At the DFT-HSE06 level, W3Ge (P4/mmm) shows an energy of formation of 0.39 eV/atom.
According to DFT (LDA), rhombohedral SnAs2Te4 (R-3m) (remark: without LO-TO splitting) has a top optical phonon of 187 cm-1.
According to BLYP, orthorhombic Ca4SbCl5 (Immm) has a lowest optical phonon at the zone centre (negative if imaginary) of 18.39 cm⁻¹.
According to DFT-HSE06, tetragonal NaCd2InSe4 (I-42m) has a calculated band gap of 1.89 eV.